Computed values

We ran DFT (PBEsol) on a (100)-oriented surface of WCoNi2 in I4/mmm (5.2-Å-thick slab) and found that its average nearest-neighbor distance ⟨d_NN⟩ is 2.439 Å, its slab thickness between the outermost nuclei is 3.437 Å and its minimum distance between any two atoms is 2.426 Å. We ran hybrid DFT (HSE06) on a (100)-oriented surface of RbLi2F3 in Immm (7.7-Å-thick slab) and found that its average nearest-neighbor distance ⟨d_NN⟩ is 2.017 Å, its slab thickness between the outermost nuclei is 5.986 Å and its minimum distance between any two atoms is 1.796 Å. When a (100)-oriented surface of Mg3MnO4 in I4/mmm (10.6-Å-thick slab) is calculated with hybrid DFT (HSE06) (remark: not the ground state), the average nearest-neighbor distance ⟨d_NN⟩ is 2.099 Å, the slab thickness between the outermost nuclei is 8.661 Å and the minimum distance between any two atoms is 2.066 Å. We ran DFT (r2SCAN) on a (110)-oriented surface of Ag6ZnSn2 in Immm (5.7-Å-thick slab) and found that its average nearest-neighbor distance ⟨d_NN⟩ is 2.712 Å, its slab thickness between the outermost nuclei is 3.215 Å and its minimum distance between any two atoms is 2.644 Å. We ran DFT (r2SCAN) on a (110)-oriented surface of Ta2VFe in Fm-3m (4.3-Å-thick slab) and found that its average nearest-neighbor distance ⟨d_NN⟩ is 2.474 Å, its slab thickness between the outermost nuclei is 2.249 Å and its minimum distance between any two atoms is 2.428 Å. We ran DFT (r2SCAN) on a (100)-oriented surface of Hg2SeTe in P-4m2 (20.2-Å-thick slab) and found that its average nearest-neighbor distance ⟨d_NN⟩ is 2.704 Å, its slab thickness between the outermost nuclei is 18.67 Å and its minimum distance between any two atoms is 2.596 Å. When a (10-11)-oriented surface of Ir3Co2 in R-3m (4.6-Å-thick slab) is calculated with DFT (r2SCAN), the average nearest-neighbor distance ⟨d_NN⟩ is 2.471 Å, the slab thickness between the outermost nuclei is 3.638 Å and the minimum distance between any two atoms is 2.435 Å. We ran rVV10 on a free-standing 2D crystal of NdTe3 in Cmcm (layer count 1) and found that its average nearest-neighbor distance ⟨d_NN⟩ is 3.200 Å, its thickness d from the bottommost to the topmost atom is 9.425 Å and its cell length a is 4.440 Å. We ran hybrid DFT (HSE06) on a (11-20)-oriented surface of Ba2AuP in R-3m (13.9-Å-thick slab) and found that its average nearest-neighbor distance ⟨d_NN⟩ is 3.164 Å, its slab thickness between the outermost nuclei is 11.54 Å and its minimum distance between any two atoms is 3.029 Å. When a (001)-oriented surface of Nb2Mo in I4/mmm (19.4-Å-thick slab) is calculated with DFT (r2SCAN), the average nearest-neighbor distance ⟨d_NN⟩ is 2.755 Å, the slab thickness between the outermost nuclei is 17.80 Å and the minimum distance between any two atoms is 2.706 Å. We ran DFT (r2SCAN) on a (11-20)-oriented surface of theta-TaN (4.4-Å-thick slab) and found that its average nearest-neighbor distance ⟨d_NN⟩ is 2.112 Å, its slab thickness between the outermost nuclei is 2.792 Å and its minimum distance between any two atoms is 2.067 Å. We ran DFT (PBEsol) on a (10-10)-oriented surface of Y3PtAl3Si2 in P-62m (11.8-Å-thick slab) and found that its average nearest-neighbor distance ⟨d_NN⟩ is 2.708 Å, its slab thickness between the outermost nuclei is 10.80 Å and its minimum distance between any two atoms is 2.592 Å. When a (100)-oriented surface of MnAgZn in P4/nmm (6.9-Å-thick slab) is calculated with DFT (PBEsol) (remark: doubtful), the average nearest-neighbor distance ⟨d_NN⟩ is 2.508 Å, the slab thickness between the outermost nuclei is 5.633 Å and the minimum distance between any two atoms is 2.292 Å. When a (11-20)-oriented surface of InGa4As3Sb2 in R3m (8.4-Å-thick slab) is calculated with DFT (r2SCAN), the average nearest-neighbor distance ⟨d_NN⟩ is 2.518 Å, the slab thickness between the outermost nuclei is 7.172 Å and the minimum distance between any two atoms is 2.423 Å. We ran DFT (r2SCAN) on a (010)-oriented surface of Pd5Sn in Cmmm (11.4-Å-thick slab) and found that its average nearest-neighbor distance ⟨d_NN⟩ is 2.748 Å, its slab thickness between the outermost nuclei is 9.425 Å and its minimum distance between any two atoms is 2.728 Å. When a (110)-oriented surface of Mg4NbPd5 in P4/mmm (8.3-Å-thick slab) is calculated with DFT (r2SCAN), the average nearest-neighbor distance ⟨d_NN⟩ is 2.683 Å, the slab thickness between the outermost nuclei is 6.779 Å and the minimum distance between any two atoms is 2.631 Å. We ran r2SCAN+D3(BJ) on a free-standing 2D crystal of HfTiSe2Te2 in Cm (layer count 1) and found that its average nearest-neighbor distance ⟨d_NN⟩ is 2.657 Å, its thickness d from the bottommost to the topmost atom is 3.531 Å, its cell length a is 3.765 Å and its unit-cell parameter b is 6.534 Å. We ran r2SCAN+D3(BJ) on a free-standing 2D crystal of TiSnSSe3 in Cm (layer count 1) and found that its average nearest-neighbor distance ⟨d_NN⟩ is 2.552 Å, its thickness d from the bottommost to the topmost atom is 3.138 Å, its cell length a is 3.630 Å and its unit-cell parameter b is 12.91 Å. We ran DFT (PBEsol) on a (10-10)-oriented surface of Fe2Co2PtNi in P-3m1 (10.5-Å-thick slab) and found that its average nearest-neighbor distance ⟨d_NN⟩ is 2.349 Å, its slab thickness between the outermost nuclei is 9.131 Å and its minimum distance between any two atoms is 2.232 Å. We ran DFT (r2SCAN) on the (0001) surface of GaSb in R-3m (14.2 Å film) and found that its average nearest-neighbor distance ⟨d_NN⟩ is 2.577 Å, its slab thickness between the outermost nuclei is 11.20 Å and its minimum distance between any two atoms is 2.511 Å. We ran hybrid DFT (HSE06) on a (100)-oriented surface of InAl4Sb5 in I-4m2 (6.6-Å-thick slab) and found that its average nearest-neighbor distance ⟨d_NN⟩ is 2.686 Å, its slab thickness between the outermost nuclei is 5.103 Å and its minimum distance between any two atoms is 2.657 Å. We ran DFT (r2SCAN) on a (0001)-oriented surface of Li2ZnSi in P63/mmc (4.1-Å-thick slab) and found that its average nearest-neighbor distance ⟨d_NN⟩ is 2.515 Å, its slab thickness between the outermost nuclei is 2.612 Å and its minimum distance between any two atoms is 2.417 Å. We ran DFT (r2SCAN) on a (001)-oriented surface of Sc2Ti2Sn2N in I4/mmm (14.7-Å-thick slab) and found that its average nearest-neighbor distance ⟨d_NN⟩ is 2.384 Å, its slab thickness between the outermost nuclei is 11.87 Å and its minimum distance between any two atoms is 2.087 Å. When a (110)-oriented surface of Fe2CoNi in Pmmm (4.0-Å-thick slab) is calculated with DFT (PBEsol), the average nearest-neighbor distance ⟨d_NN⟩ is 2.330 Å, the slab thickness between the outermost nuclei is 2.192 Å and the minimum distance between any two atoms is 2.315 Å.